Simulation summary

At the rigid-ion Morse (force field) level, cuprite Cu2O (+0.75% biaxial strain in the (001) plane) shows a softest optical mode frequency at q = 0 (negative if unstable) of -41.51 1/cm.